Formula, Theory, Remark, Result
a-Te56Sb27S12Ge5, r²SCAN+rVV10, a learned potential made the glass, "vibrational specific heat (harmonic, T = 100 K) 0.178 J/g·K; vibrational specific heat (harmonic, T = 150 K) 0.199 J/g·K; vibrational specific heat (harmonic, T = 200 K) 0.208 J/g·K; vibrational specific heat (harmonic, T = 250 K) 0.213 J/g·K; vibrational specific heat (harmonic, T = 300 K) 0.216 J/g·K; vibrational specific heat (harmonic, T = 400 K) 0.219 J/g·K"
"a-In2O3-SnO2-SiO2 (36.6 mol% SiO2 and 22 mol% In2O3, balance SnO2)", r²SCAN+rVV10, a learned potential made the glass, "vibrational specific heat (harmonic, T = 100 K) 0.178 J/g·K; vibrational specific heat (harmonic, T = 150 K) 0.262 J/g·K; vibrational specific heat (harmonic, T = 200 K) 0.329 J/g·K; vibrational specific heat (harmonic, T = 250 K) 0.381 J/g·K; vibrational specific heat (harmonic, T = 300 K) 0.421 J/g·K; vibrational specific heat (harmonic, T = 400 K) 0.476 J/g·K"
amorphous Ge26Se40Te34, r²SCAN+rVV10, a learned potential made the glass, "vibrational specific heat (harmonic, T = 500 K) 0.261 J/g·K; vibrational specific heat (harmonic, T = 600 K) 0.262 J/g·K"
a-In0.73Sn0.27O1.635, r²SCAN+rVV10, a learned potential made the glass, "vibrational specific heat (harmonic, T = 100 K) 0.162 J/g·K; vibrational specific heat (harmonic, T = 150 K) 0.236 J/g·K; vibrational specific heat (harmonic, T = 200 K) 0.292 J/g·K; vibrational specific heat (harmonic, T = 250 K) 0.333 J/g·K; vibrational specific heat (harmonic, T = 300 K) 0.363 J/g·K; vibrational specific heat (harmonic, T = 400 K) 0.399 J/g·K"
a-Se54Sb27Ge19, r²SCAN+rVV10, a learned potential made the glass, "vibrational specific heat (harmonic, T = 500 K) 0.275 J/g·K; vibrational specific heat (harmonic, T = 600 K) 0.276 J/g·K"
amorphous Si80Ti20 oxide, r²SCAN+rVV10, a learned potential made the glass; the cells have voids, "vibrational specific heat (harmonic, T = 100 K) 0.264 J/g·K; vibrational specific heat (harmonic, T = 150 K) 0.409 J/g·K; vibrational specific heat (harmonic, T = 200 K) 0.531 J/g·K; vibrational specific heat (harmonic, T = 250 K) 0.632 J/g·K; vibrational specific heat (harmonic, T = 300 K) 0.717 J/g·K; vibrational specific heat (harmonic, T = 400 K) 0.844 J/g·K"
a-Te42Se29Ge16S13, r²SCAN+rVV10, a learned potential made the glass, "vibrational specific heat (harmonic, T = 500 K) 0.265 J/g·K; vibrational specific heat (harmonic, T = 600 K) 0.267 J/g·K"
a-(BaO)0.329(Bi2O3)0.133(SiO2)0.538, r²SCAN+rVV10, a learned potential made the glass, "vibrational specific heat (harmonic, T = 100 K) 0.181 J/g·K; vibrational specific heat (harmonic, T = 150 K) 0.244 J/g·K; vibrational specific heat (harmonic, T = 200 K) 0.292 J/g·K; vibrational specific heat (harmonic, T = 250 K) 0.331 J/g·K; vibrational specific heat (harmonic, T = 300 K) 0.361 J/g·K; vibrational specific heat (harmonic, T = 400 K) 0.405 J/g·K"
amorphous Si76Al24 oxide, r²SCAN+rVV10, a learned potential made the glass; the cells have voids, "vibrational specific heat (harmonic, T = 500 K) 0.979 J/g·K; vibrational specific heat (harmonic, T = 600 K) 1.04 J/g·K"
a-HfO0.88N0.75, r²SCAN+rVV10, a learned potential made the glass, "vibrational specific heat (harmonic, T = 100 K) 0.108 J/g·K; vibrational specific heat (harmonic, T = 150 K) 0.156 J/g·K; vibrational specific heat (harmonic, T = 200 K) 0.194 J/g·K; vibrational specific heat (harmonic, T = 250 K) 0.223 J/g·K; vibrational specific heat (harmonic, T = 300 K) 0.244 J/g·K; vibrational specific heat (harmonic, T = 400 K) 0.272 J/g·K"
a-Si0.52B0.07C0.23H0.18 (density 1.902 g/cm³), r²SCAN+rVV10, a learned potential made the glass, "vibrational specific heat (harmonic, T = 500 K) 1.07 J/g·K; vibrational specific heat (harmonic, T = 600 K) 1.13 J/g·K"
a-Se55As28Ge17, r²SCAN+rVV10, a learned potential made the glass, "vibrational specific heat (harmonic, T = 500 K) 0.318 J/g·K; vibrational specific heat (harmonic, T = 600 K) 0.320 J/g·K"
amorphous Si54Ge27Al19 oxide, r²SCAN+rVV10, a learned potential made the glass; the cells have voids, "vibrational specific heat (harmonic, T = 500 K) 0.831 J/g·K; vibrational specific heat (harmonic, T = 600 K) 0.879 J/g·K"
amorphous Si54Al25B14Ti7 oxide, r²SCAN+rVV10, a learned potential made the glass, "vibrational specific heat (harmonic, T = 500 K) 0.989 J/g·K; vibrational specific heat (harmonic, T = 600 K) 1.05 J/g·K"
a-As0.5Se0.5, r²SCAN+rVV10, a learned potential made the glass, "vibrational specific heat (harmonic, T = 500 K) 0.318 J/g·K; vibrational specific heat (harmonic, T = 600 K) 0.320 J/g·K"
a-Te63Se21Ge16, r²SCAN+rVV10, a learned potential made the glass, "vibrational specific heat (harmonic, T = 500 K) 0.227 J/g·K; vibrational specific heat (harmonic, T = 600 K) 0.228 J/g·K"
Fe74B16Zr10 metallic glass, r2SCAN, a learned potential made the glass, "vibrational specific heat (harmonic, T = 100 K) 0.228 J/g·K; vibrational specific heat (harmonic, T = 150 K) 0.317 J/g·K; vibrational specific heat (harmonic, T = 200 K) 0.369 J/g·K; vibrational specific heat (harmonic, T = 250 K) 0.400 J/g·K; vibrational specific heat (harmonic, T = 300 K) 0.420 J/g·K; vibrational specific heat (harmonic, T = 400 K) 0.443 J/g·K"
a-Si0.62Al0.38O0.85N0.64, r²SCAN+rVV10, a learned potential made the glass, "vibrational specific heat (harmonic, T = 500 K) 0.979 J/g·K; vibrational specific heat (harmonic, T = 600 K) 1.04 J/g·K"
Fe54Co28Hf18 metallic glass, r2SCAN, a learned potential made the glass, "vibrational specific heat (harmonic, T = 100 K) 0.188 J/g·K; vibrational specific heat (harmonic, T = 150 K) 0.244 J/g·K; vibrational specific heat (harmonic, T = 200 K) 0.272 J/g·K; vibrational specific heat (harmonic, T = 250 K) 0.287 J/g·K; vibrational specific heat (harmonic, T = 300 K) 0.295 J/g·K; vibrational specific heat (harmonic, T = 400 K) 0.304 J/g·K"
Fe70Co17B8Hf5 metallic glass, r2SCAN, a learned potential made the glass, "vibrational specific heat (harmonic, T = 500 K) 0.406 J/g·K; vibrational specific heat (harmonic, T = 600 K) 0.411 J/g·K"
a-Si0.46C0.46H0.08 (density 2.660 g/cm³), r²SCAN+rVV10, a learned potential made the glass, "vibrational specific heat (harmonic, T = 100 K) 0.163 J/g·K; vibrational specific heat (harmonic, T = 150 K) 0.338 J/g·K; vibrational specific heat (harmonic, T = 200 K) 0.507 J/g·K; vibrational specific heat (harmonic, T = 250 K) 0.653 J/g·K; vibrational specific heat (harmonic, T = 300 K) 0.774 J/g·K; vibrational specific heat (harmonic, T = 400 K) 0.945 J/g·K"
amorphous Hf80Y12Sr8 oxynitride with 6% N, r²SCAN+rVV10, a learned potential made the glass, "vibrational specific heat (harmonic, T = 100 K) 0.125 J/g·K; vibrational specific heat (harmonic, T = 150 K) 0.183 J/g·K; vibrational specific heat (harmonic, T = 200 K) 0.227 J/g·K; vibrational specific heat (harmonic, T = 250 K) 0.261 J/g·K; vibrational specific heat (harmonic, T = 300 K) 0.285 J/g·K; vibrational specific heat (harmonic, T = 400 K) 0.315 J/g·K"
"a-Al2O3-Sc2O3-HfO2 (31.8 mol% Sc2O3 and 13.1 mol% HfO2, balance Al2O3)", r²SCAN+rVV10, a learned potential made the glass, "vibrational specific heat (harmonic, T = 100 K) 0.203 J/g·K; vibrational specific heat (harmonic, T = 150 K) 0.346 J/g·K; vibrational specific heat (harmonic, T = 200 K) 0.467 J/g·K; vibrational specific heat (harmonic, T = 250 K) 0.563 J/g·K; vibrational specific heat (harmonic, T = 300 K) 0.637 J/g·K; vibrational specific heat (harmonic, T = 400 K) 0.734 J/g·K"
amorphous Al63Si37 oxynitride with 50% N, r²SCAN+rVV10, a learned potential made the glass, "vibrational specific heat (harmonic, T = 500 K) 0.989 J/g·K; vibrational specific heat (harmonic, T = 600 K) 1.05 J/g·K"
amorphous Fe60Ge40, r2SCAN, a learned potential made the glass; some cells are partly ordered, "vibrational specific heat (harmonic, T = 500 K) 0.389 J/g·K; vibrational specific heat (harmonic, T = 600 K) 0.392 J/g·K"
a-S53Te27Si20, r²SCAN+rVV10, a learned potential made the glass, "vibrational specific heat (harmonic, T = 100 K) 0.235 J/g·K; vibrational specific heat (harmonic, T = 150 K) 0.294 J/g·K; vibrational specific heat (harmonic, T = 200 K) 0.334 J/g·K; vibrational specific heat (harmonic, T = 250 K) 0.361 J/g·K; vibrational specific heat (harmonic, T = 300 K) 0.379 J/g·K; vibrational specific heat (harmonic, T = 400 K) 0.401 J/g·K"
a-Se35Te33Ge32, r²SCAN+rVV10, a learned potential made the glass, "vibrational specific heat (harmonic, T = 100 K) 0.195 J/g·K; vibrational specific heat (harmonic, T = 150 K) 0.227 J/g·K; vibrational specific heat (harmonic, T = 200 K) 0.243 J/g·K; vibrational specific heat (harmonic, T = 250 K) 0.251 J/g·K; vibrational specific heat (harmonic, T = 300 K) 0.256 J/g·K; vibrational specific heat (harmonic, T = 400 K) 0.261 J/g·K"
amorphous Ta50Ti30Pb20 oxide, r²SCAN+rVV10, a learned potential made the glass, "vibrational specific heat (harmonic, T = 500 K) 0.377 J/g·K; vibrational specific heat (harmonic, T = 600 K) 0.390 J/g·K"
amorphous MgO/La2O3-doped HfO2 (16.4 mol% MgO and 2.6 mol% La2O3), r²SCAN+rVV10, a learned potential made the glass, "vibrational specific heat (harmonic, T = 500 K) 0.348 J/g·K; vibrational specific heat (harmonic, T = 600 K) 0.359 J/g·K"
amorphous Bi46Ga40Te14 oxide, r²SCAN+rVV10, a learned potential made the glass, "vibrational specific heat (harmonic, T = 100 K) 0.155 J/g·K; vibrational specific heat (harmonic, T = 150 K) 0.211 J/g·K; vibrational specific heat (harmonic, T = 200 K) 0.252 J/g·K; vibrational specific heat (harmonic, T = 250 K) 0.283 J/g·K; vibrational specific heat (harmonic, T = 300 K) 0.305 J/g·K; vibrational specific heat (harmonic, T = 400 K) 0.333 J/g·K"
amorphous Hf60La27Si13 oxide, r²SCAN+rVV10, a learned potential made the glass, "vibrational specific heat (harmonic, T = 100 K) 0.136 J/g·K; vibrational specific heat (harmonic, T = 150 K) 0.197 J/g·K; vibrational specific heat (harmonic, T = 200 K) 0.243 J/g·K; vibrational specific heat (harmonic, T = 250 K) 0.278 J/g·K; vibrational specific heat (harmonic, T = 300 K) 0.304 J/g·K; vibrational specific heat (harmonic, T = 400 K) 0.337 J/g·K"
Zr67Cu28Al5 metallic glass, r2SCAN, a learned potential made the glass, "vibrational specific heat (harmonic, T = 500 K) 0.306 J/g·K; vibrational specific heat (harmonic, T = 600 K) 0.307 J/g·K"